First-principles data

compound  theory  remark  ideal work of separation (W_sep) [J/m^2]
cubic tantalum carbide (100)/cubic aluminum arsenide (110) interface  r²SCAN+rVV10  this method failed a lab check: work of separation  0.902